{"formula": "LaScNi2Ga2", "sg": "P-3m1", "case": "(10-10) surface, 14.7 Å film", "xc": "hybrid DFT (HSE06)", "remark": "doubtful: it includes the strain energy of another functional's geometry", "surface energy per unit area [J/m2]": 1.42}
{"formula": "CdRb₂O₂", "sg": "Pbcn, no. 60", "case": "(001) slab, 6.3 Å film", "xc": "DFT-PBEsol", "surface energy per unit area [J/m2]": 0.26}
{"formula": "Ca₃Sr₂Ba₂", "sg": "P1̄, no. 2", "case": "(010) slab, 17.0 Å film", "xc": "PET-OMAD-S (machine-learned potential)", "surface energy per unit area [J/m2]": 0.35}
{"formula": "lutetium scandium oxide (LuScO₃)", "sg": "P6₃/mmc, no. 194", "case": "(112̄0) slab, 5.3 Å film", "xc": "DFT (r2SCAN)", "surface energy per unit area [J/m2]": 1.58}
{"formula": "IrMgP", "sg": "P2₁/c, no. 14", "case": "(010) slab, 7.7 Å film", "xc": "DFT (r2SCAN)", "surface energy per unit area [J/m2]": 1.44}
{"formula": "GaAl5", "sg": "P-6m2", "case": "(11-20) surface, 7.1 Å film", "xc": "PET-OMAD-S (machine-learned potential)", "surface energy per unit area [J/m2]": 1.00}
{"formula": "Pt₂CaGeSi", "sg": "P4/nmm, no. 129", "case": "(100) slab, 12.7 Å film", "xc": "DFT-PBEsol", "surface energy per unit area [J/m2]": 0.98}
{"formula": "Au3In2Sb", "sg": "Cmcm", "case": "(010) surface, 11.1 Å film", "xc": "HSEsol", "remark": "doubtful: it includes the strain energy of another functional's geometry", "surface energy per unit area [J/m2]": 0.74}